## substrate-free ZrO₂ film 8 cation layers thick, cut parallel to the (110) plane of the monoclinic P21/c crystal, with 5 adsorbed H₂O per face in a 39 Å² surface unit cell
r2SCAN+rVV10 results
remark: the same calculation in HSE06 missed its lab check; some molecules are loosely bound and turn easily; sensitive to the arrangement of H; the k-mesh can miss a band edge
IP (bulk VBM, average of both sides): 6.76 eV

## 3C-SiC (F-43m), Na migration by the interstitial mechanism, path: the lowest for long-range travel, charge +1
r²SCAN results
remark: not checked against measurements
activation energy for migration under hydrostatic strain, volume change -1.5%: 1.968 eV
activation energy for migration under hydrostatic strain, volume change +1.5%: 1.927 eV
migration energy at -2% biaxial strain in the (001) plane for the most favorable orientation: 1.973 eV
migration energy at +2% biaxial strain in the (001) plane for the most favorable orientation: 1.900 eV
activation energy for migration in the most favorable orientation, uniaxially stressed along [110] to -1% strain: 1.877 eV
activation energy for migration in the most favorable orientation, uniaxially stressed along [110] to +1% strain: 1.861 eV

## SiO₂/Si₃N₄ (model 2), N atom (bonded to 3 Si at 1.73 to 1.77 Å; 3.2 Å from the defect's centre; 5.2 Å into the amorphous Si3N4 from the interface) at a Si dangling bond (backed by three N) (charge -1; 5.4 Å into the amorphous Si3N4 from the interface) in a stack
HSE06 ΔSCF results
remark: atoms' shifts narrowly missed their lab check; one small model of the interface; the defect has rebonded away from its first site
change in the same atom's N 1s binding energy on introducing the defect: -0.22 eV

## rearranged form of amorphous SiO2 with F, one impact of a neutral 15 eV Ar atom, incident along the normal, aimed at a point 0.1 Å from the middle of the widest gap between the top atoms, on a line that passes 1.84 Å from F 0.5 Å below the top and 1.56 Å from O 1.2 Å below the top, slab at 0 K, depths below the host's highest atom, negative above it
r2SCAN molecular dynamics results
remark: the total energy wasn't well conserved; one trajectory, not a mean; a learned potential made the glass
projectile kinetic energy Ek at time 53 fs: 9.29 eV
projectile kinetic energy Ek at time 63 fs: 7.43 eV
projectile kinetic energy Ek at time 72.7 fs: 3.26 eV
projectile kinetic energy Ek at time 133.5 fs: 0.82 eV
projectile kinetic energy Ek at time 234.5 fs: 0.82 eV
projectile kinetic energy Ek at time 354.5 fs: 0.27 eV

## amorphous gallium zinc oxide with an atomic Ga:Zn ratio of 1:5, O atom (bonded to 1 Ga and 2 Zn; 3.18 Å from the defect) at an O vacancy holding one H (charge -1; as H on metal; the missing O was bonded to 1 Ga and 3 Zn; nearest metals Zn at 1.4 Å, Zn at 1.9 Å, Zn at 2.0 Å, Ga at 2.3 Å and Zn at 3.3 Å)
r²SCAN results
remark: such values missed their lab check; a learned potential made the glass; it may ionize in a larger cell; metals trap two of the electrons, and in HSE06 such forms are almost never as stable as charge +1
nuclear quadrupole coupling constant C_Q of ¹⁷O: 5.52 MHz
electric field gradient asymmetry parameter: 0.47

## InGaZnO₄ quenched into the amorphous state at 270 K ps⁻¹, In atom (neighbours O at 2.15, 2.26, 2.30 and 2.31 Å; nearest metal Zn at 3.13 Å; 3.27 Å from the defect) with the most spin in its sphere at an O vacancy holding one H (charge 0; as H on metal; the missing O was bonded to 2 In and 1 Ga; nearest metals Ga at 1.7 Å, In at 2.3 Å, In at 3.3 Å, Ga at 3.5 Å and Zn at 3.7 Å)
r²SCAN results
remark: not checked against measurements; a learned potential made the glass; this method's Ga and In couplings were 30 to 70% too small in two measured radicals; the isotropic part lacks core polarization; this form is never the stable one in HSE06
¹¹⁵In isotropic hyperfine coupling constant: 7105 MHz
smallest-magnitude principal value of the ¹¹⁵In hyperfine tensor: 7019 MHz
principal ¹¹⁵In hyperfine coupling constant of intermediate magnitude: 7027 MHz
largest-magnitude eigenvalue of the In-115 hyperfine matrix: 7270 MHz

## gas-phase dissociative electron attachment e⁻ + Mo(NtBu)2H2 → Mo(NtBu)H2⁻ + NtBu
r2SCAN-D4//ωB97X-D3(BJ) results
remark: not checked against measurements; the double hybrid and the other functionals disagree
thermochemical threshold at 0 K: 3.97 eV

## aqueous Si-Br bond breaking on post-halogen-etch Si (Si(SiH₃)₃-Br cluster) with HF as the attacking species, microsolvated by 3 extra waters, 1 mol/L etchant, associative route
ωB97M-V/C-PCM//B3LYP-D4 results
remark: this method missed its lab check
G(reactant complex) − G(separated reactants) at 25 °C: 32.0 kJ mol⁻¹
free energy of TS1 with respect to the isolated reactants at 25 °C (Si–F formation with 2 H transfers): 40.6 kJ mol⁻¹
Gibbs free energy of the intermediate (adduct) relative to the separated reactants at 25 °C: 6.7 kJ mol⁻¹
G(product complex) − G(separated reactants) at 25 °C: -3.3 kJ mol⁻¹

## (3NH₂ + NH₃)/AlN(0001) with one adsorbate on each top-layer Al, surface N atom (bonded to 2 H and Al, and to Al of the adsorbate; accepting an H bond from N, donating 2 H bonds to N; 0.1 Å above the adsorbate-free surface's top heavy atom) beside intact adsorbed AlMe3, areal coverage of 1.00 per square nanometer
r2SCAN ΔSCF on r2SCAN+rVV10 geometries results
remark: its lab check passed, but had no case like this; the slab has an unscreened polarization field
N 1s core-level shift from the substrate line (final-state part only): 0.65 eV

## WSi₂ (#139), freestanding nanowire (growth direction [110], diameter 0.58 nm), 9 atoms per unit cell, composition W₃Si₆, T = 300 K, transport along the wire axis
RPBE on rescaled r2SCAN geometries results
remark: not checked against measurements; partly reconstructed from the ideal cut
ballistic conductance Gb with EF shifted by -0.2 eV: 1.76 G₀
ballistic conductance Gb with EF shifted by -0.1 eV: 2.41 G₀
ballistic conductance Gb with EF shifted by +0.1 eV: 4.50 G₀
ballistic conductance Gb with EF shifted by +0.2 eV: 4.01 G₀

## clean Ru(0001) surface, Cl atom (in C2H6ClSi; bonded to Si, and to Ru of the surface) of reacted SiMe2Cl2 (split into C2H6ClSi (on Ru) and Cl (on Ru)), areal coverage of 0.99 per square nanometer
RPBE ΔSCF on r2SCAN+rVV10 geometries results
remark: not checked against measurements; other products may be lower
core-level Cl 2p3/2 binding-energy shift (relative to Cl bonded to Si in gaseous SiMe2Cl2, after adding the adsorbate-free surface's work function): -1.90 eV

## reaction Co(acac)3(g) + SiH3CH3(g) → CoSi(s) + 13/5 CH2CCHCCH(g) + 3 CO2(g) + 83/10 H2(g), acac: acetylacetonate
rev-vdW-DF2 results
remark: this method missed its lab check, putting depositions too far uphill
reaction energy (electronic): 12.69 eV
reaction free energy at 200 °C with each gas at 1 bar: 2.69 eV
reaction free energy at 300 °C with each gas at 1 bar: 0.99 eV
reaction free energy at 400 °C with each gas at 1 bar: -0.72 eV

## Si(111) with one H bonded to every outermost Si atom, etch step (*Si)SiCl3 → *SiCl + SiCl2(g) (SiCl2 leaving), 1.15 nm² surface cell
ωB97M-V//r2SCAN+rVV10 with a CCSD(T) cluster correction results
remark: r2SCAN+rVV10 missed its lab check on barriers
activation energy Ea: 2.06 eV
backward barrier from the adsorbed product state: 0.39 eV
effective barrier including desorption, defined as the largest rise from any state to a later state: 2.06 eV

## gaseous CF2=CH⁺, triplet, cation of: 2,2-difluorovinyl radical
PBE0-D3(BJ)//ωB97X-D3(BJ) results
remark: a ground state's spin is unsure
singlet–triplet electronic energy gap (ES − ET): 0.22 eV

## lone Ru adatom on 3% biaxially compressed Ta(110)
transition-state theory on r2SCAN+rVV10 results
remark: not checked against measurements
k_hop per path along the easiest direction (T = 25 °C): 34 s⁻¹
k_hop per path along the easiest direction (T = 100 °C): 4800 s⁻¹
k_hop per path along the easiest direction (T = 250 °C): 1.4e+06 s⁻¹
k_hop per path along the easiest direction (T = 400 °C): 3.1e+07 s⁻¹

## reaction TiH(N(CH3)2)2Cl* → Ti(N(CH3)2)2Cl* + H* on Al-terminated γ-TiAl(110)
RPBE//rev-vdW-DF2 results
activation energy from the adsorbed reactant: 0.29 eV